DFT results

We ran PBE on indium gallium aluminum nitride (InGaAlN3) (Cc) (remark: doubtful: it includes the strain energy of another functional's geometry) and found that its ΔE relative to the Cm ordered structure (71% unlike pairs) is -1.050 meV atom⁻¹.
When Cd3SSeTe (Cm) (Cm order with 57% unlike pairs) is calculated with PBE, the ΔE relative to the Cm ordered structure (71% unlike pairs) is 3.673 meV atom⁻¹.